DFT results

bare wurtzite ZnO(10-10), surface Zn atom (bonded to H and 3 O; 0.3 Å above the adsorbate-free surface's top heavy atom) beside reacted GeH4 (split into GeH3 (on O) and H (on Zn)), coverage 0.75 per nm² | PBEsol ΔSCF on r2SCAN+rVV10 geometries (remark: its lab check passed, but had no case like this; other products may be lower) | core-level Zn 2p3/2 binding-energy shift (relative to the substrate's own line) 0.42 eV
iron substituting for zinc at the 180-degree domain wall on (213̄0) in wurtzite ZnO, an IDB* with a kink every 2½ cells, whose step moves those kinks, charge +1, one defect per 89 Å² of wall | PBEsol on r2SCAN+rVV10 geometries (remark: not checked against measurements; uncorrected for its images' field, which can attract the wall) | binding energy to the wall (positive if they attract) 0.080 eV | size of its energy difference between the two domains 0.001 eV
Ru at the Rh(111)/bilayer graphene coincidence interface, one solute atom per 0.81 nm², matched at 13:16 surface cells, rotated by 13.9°, graphene strained by -1.6% and -1.6% | r2SCAN+rVV10 (remark: the same calculation in r2SCAN missed its lab check; an idealized interface, with no sites tried inside the graphene; the host has moments that may be an artifact) | Rice-Wang change in the work of separation per solute atom (negative if embrittling) (solute on the Rh fracture surface) 0.01 eV | change in the work of separation per area (solute on the Rh fracture surface) 0.00 J/m²
near-interface V_Ga at HfO₂/GaN(0001), 4.2 Å into the GaN from interface 2, the N face, (000-1), of GaN against HfO2, at a site bonded to 4 N | HISS (remark: one site in one model; the same calculation in HSE06 missed its lab check) | effective correlation energy U (charge -1) 0.47 eV | effective correlation energy U (charge -2) 0.44 eV